Calculated properties

Hf5TaC6 in C2/m; HSEsol; D(E) averaged from about 0.4 eV below to about 0.4 eV above E$_{F}$ 0.129 states/eV per atom
Pb$_{3}$O$_{4}$ in No. 135, substitutional phosphorus on the oxygen site (P$_{\mathrm{O}}$) (site 2 of 2), 1/16 substitution; MACE-MPA-0 (machine-learned potential); substitution energy 4.10 eV
Ag$_{2}$MnSbSe$_{4}$ in No. 31, neutral antimony vacancy (V$_{\mathrm{Sb}}$), 32-atom host supercell, chemical potentials taken from the elemental phases; r²SCAN; formation energy E$_{f}$ 2.28 eV
TiSn$_{3}$S$_{8}$ in No. 10, freestanding sheet, 1L; rev-vdW-DF2; IP 6.60 eV
Fe$_{2}$Sn$_{3}$Pb in No. 42; GGA-PBEsol; D(E) averaged from about 0.4 eV below to about 0.4 eV above E$_{F}$ 0.684 states/eV per atom; spin polarization around the Fermi energy -30.06 %; maximum local spin moment 1.732 Bohr magnetons
LiNbRhIn in F-43m; r²SCAN; Voigt–Reuss–Hill shear modulus 69.92 GPa; isotropic Young's modulus in the Voigt–Reuss–Hill (VRH) scheme 181.4 GPa; second-order elastic constant C$_{11}$ 212.1 GPa; second-order elastic constant C$_{12}$ 117.9 GPa; second-order elastic constant C$_{44}$ 91.13 GPa; polycrystalline Poisson's ratio ν (Hill average) 0.297
Nb2Mn2Ni2AlGa in P-4m2; HSE; D(E) averaged from about 0.4 eV below to about 0.4 eV above E$_{F}$ 0.527 states/eV per atom
MgLa$_{2}$Al$_{7}$ in No. 115, substitutional silicon on the aluminum site (Si$_{\mathrm{Al}}$) (site 2 of 5), 1/28 substitution; r²SCAN; cell parameter a 4.405 Å; unit cell dimension c 11.23 Å; average bond length at the dopant site (4 nearest neighbors) 2.592 Å; volumetric strain based on volume per atom -0.187 %
K2Li2SnTe4 in Fmm2; LDA; electron band mass 0.40 mₑ
CsKCl2F2 in I4mm, neutral Cs vacancy, 30-atom cell; vdW-DF2; theoretical largest energy gap near the Fermi level 2.396 eV; theoretical HOMO-LUMO gap 0.000 eV
Ca$_{4}$AlSn$_{3}$ in No. 140; PET-OMat-S (machine-learned potential); second-order elastic constant C$_{44}$ 21.69 GPa; polycrystalline Poisson's ratio ν (Hill average) 0.237; polycrystalline longitudinal sound velocity 4.198 km s⁻¹; isotropic aggregate V$_{S}$ 2.465 km s⁻¹; Debye characteristic temperature from elastic data 267.7 K
W$_{5}$Cr in No. 12; GGA-PBEsol; D(E) averaged from about 0.2 eV below to about 0.2 eV above E$_{F}$ 0.531 states/eV per atom
ScIrCoB$_{2}$ in No. 119, neutral iridium vacancy (V$_{\mathrm{Ir}}$), 25-atom host supercell, chemical potentials taken from the elemental phases; HSE (remark: doubtful: it includes the strain energy of another functional's geometry); formation energy E$_{f}$ 4.11 eV
Li3Ag2O4 in C2/m; GGA-PBEsol; D(E) averaged from about 0.4 eV below to about 0.4 eV above E$_{F}$ 0.430 states/eV per atom
TiAu$_{2}$(101) slab in No. 139, film 15.8 angstroms in thickness; vdW-DF2; D(E) averaged from about 0.2 eV below to about 0.2 eV above E$_{F}$ 0.774 states/eV per atom; spin polarization around the Fermi energy 21.04 %; maximum local spin moment 0.547 Bohr magnetons
VW$_{2}$(001) slab in No. 139, film 18.5 angstroms in thickness; vdW-DF-cx (remark: doubtful: it includes the strain energy of another functional's geometry); γ$_{surf}$ 4.72 J/m2
Ba$_{3}$CaIr$_{2}$O$_{9}$ in No. 164, neutral oxygen vacancy (V$_{\mathrm{O}}$) (next to 1 Ir), 30-atom host supercell, chemical potentials taken from the elemental phases; r²SCAN+rVV10 (remark: doubtful: it includes the strain energy of another functional's geometry); formation energy E$_{f}$ 3.53 eV
Ca$_{4}$SnTe$_{5}$ in No. 139, substitutional strontium on the calcium site (Sr$_{\mathrm{Ca}}$) (site 1 of 2), with 25% strontium; HSE (remark: doubtful: differences from other cells or methods may come from unequal k-meshes, smearings or other settings); theoretical largest energy gap near the Fermi level 1.068 eV; theoretical HOMO-LUMO gap 1.068 eV
In$_{5}$AlP$_{2}$As$_{4}$ in No. 156, substitutional carbon on the phosphorus site (C$_{\mathrm{P}}$) (next to 3 Al and 1 In), 1/8 substitution; OFR2 (remark: doubtful: it includes the strain energy of another functional's geometry); substitution energy 3.28 eV
PuTe2 in P4/nmm, (101) surface, 7.8 Å film; PET-OMat-S (machine-learned potential); γ$_{surf}$ 0.47 J/m2
Y$_{5}$Si$_{3}$ in No. 193, substitutional potassium on the yttrium site (K$_{\mathrm{Y}}$) (15-fold site), 1/20 substitution; HSE; substitution energy 2.89 eV
Ba$_{2}$AuO$_{2}$I in No. 166; BEEF-vdW (remark: without LO-TO splitting); top zone-centre optical mode 530 1/cm
PbTe$_{3}$(100) slab in No. 129, film 11.2 angstroms in thickness; r²SCAN; work function Φ 4.41 eV
IrPd$_{8}$(001) slab in No. 139, film 7.7 angstroms in thickness; GGA-PBEsol; γ$_{surf}$ 2.00 J/m2